Computed values

Compound, Case, Theory, Remark, Result
transition state of the gas-phase oxidative addition Ru(cod)(CO)2 + NH3 → RuH(NH2)(cod)(CO)2, "singlet path; cod: 1,5-cyclooctadiene", ωB97X-D3(BJ), -, N-H distance (breaking bond) 1.49 Å; N-H Mayer bond order (breaking bond) 0.20; Ru-N distance (forming bond) 2.15 Å; Ru-N Mayer bond order (forming bond) 0.65; Ru-H distance (forming bond) 1.63 Å; Ru-H Mayer bond order (forming bond) 0.60
reactant complex (RC) of the oxidative addition CuCl(g) + NH3(g) → CuH(NH2)Cl(g), spin singlet, ωB97X-D3(BJ), -, N-H distance (bond that the reaction breaks) 1.02 Å; N-H Mayer bond order (bond that the reaction breaks) 0.98; Cu-N distance (bond that the reaction forms) 1.95 Å; Cu-N Mayer bond order (bond that the reaction forms) 0.49; Cu-H distance (bond that the reaction forms) 2.51 Å; Cu-H Mayer bond order (bond that the reaction forms) 0.00
the gas-phase oxidative addition Ir(acac)(CO)2 + NH3 → IrH(acac)(NH2)(CO)2, acac: acetylacetonate, ωB97X-D3(BJ), the path may end in a higher isomer of the product, "N-H distance (broken bond, in the product) 3.71 Å; N-H Mayer bond order (broken bond, in the product) 0.10; Ir-N distance (new bond in the product) 2.11 Å; Ir-N Mayer bond order (new bond in the product) 0.66; Ir-H distance (new bond in the product) 1.63 Å; Ir-H Mayer bond order (new bond in the product) 0.80"
the transition state of the gas-phase oxidative addition MoCl4 + NH3 → MoH(NH2)Cl4, triplet path, ωB97X-D3(BJ), -, N-H distance (breaking bond) 3.26 Å; N-H Mayer bond order (breaking bond) 0.00; Mo-N distance (forming bond) 2.04 Å; Mo-N Mayer bond order (forming bond) 0.76; Mo-H distance (forming bond) 1.66 Å; Mo-H Mayer bond order (forming bond) 0.91
transition state for gas-phase oxidative addition of NH3 to Pt(CH3)2 to give PtH(CH3)2(NH2), on the singlet potential energy surface, ωB97X-D3(BJ), -, N-H distance (breaking bond) 1.58 Å; N-H Mayer bond order (breaking bond) 0.31; Pt-N distance (forming bond) 2.02 Å; Pt-N Mayer bond order (forming bond) 0.74; Pt-H distance (forming bond) 1.58 Å; Pt-H Mayer bond order (forming bond) 0.69
the transition state of the gas-phase oxidative addition Rh(CH2CHCH2)(CO) + NH3 → RhH(CH2CHCH2)(NH2)(CO), singlet path, ωB97X-D3(BJ), -, N-H distance (breaking bond) 1.70 Å; N-H Mayer bond order (breaking bond) 0.36; Rh-N distance (forming bond) 2.02 Å; Rh-N Mayer bond order (forming bond) 0.66; Rh-H distance (forming bond) 1.54 Å; Rh-H Mayer bond order (forming bond) 0.68
the reactant complex of the gas-phase oxidative addition MoI4 + NH3 → MoH(NH2)I4, triplet, ωB97X-D3(BJ), -, N-H distance (bond that the reaction breaks) 1.02 Å; N-H Mayer bond order (bond that the reaction breaks) 0.96; Mo-N distance (bond that the reaction forms) 2.28 Å; Mo-N Mayer bond order (bond that the reaction forms) 0.43; Mo-H distance (bond that the reaction forms) 2.80 Å; Mo-H Mayer bond order (bond that the reaction forms) 0.00
gas-phase oxidative addition Ru(PhEt) + NH3 → RuH(PhEt)(NH2), PhEt: ethylbenzene, ωB97X-D3(BJ), -, "N-H distance (broken bond, in the product) 2.37 Å; N-H Mayer bond order (broken bond, in the product) 0.06; Ru-N distance (new bond in the product) 1.90 Å; Ru-N Mayer bond order (new bond in the product) 1.04; Ru-H distance (new bond in the product) 1.62 Å; Ru-H Mayer bond order (new bond in the product) 0.89"
gas-phase addition of NH3 to iridium mono(acetylacetonate) affording IrH(acac)(NH2), acac: acetylacetonate, ωB97X-D3(BJ), -, "N-H distance (broken bond, in the product) 2.38 Å; N-H Mayer bond order (broken bond, in the product) 0.02; Ir-N distance (new bond in the product) 1.88 Å; Ir-N Mayer bond order (new bond in the product) 1.26; Ir-H distance (new bond in the product) 1.55 Å; Ir-H Mayer bond order (new bond in the product) 0.98"
gas-phase addition of NH3 to rhodium mono(acetylacetonate) affording RhH(acac)(NH2), acac: acetylacetonate, ωB97X-D3(BJ), -, "N-H distance (broken bond, in the product) 2.30 Å; N-H Mayer bond order (broken bond, in the product) 0.07; Rh-N distance (new bond in the product) 1.87 Å; Rh-N Mayer bond order (new bond in the product) 1.13; Rh-H distance (new bond in the product) 1.50 Å; Rh-H Mayer bond order (new bond in the product) 0.95"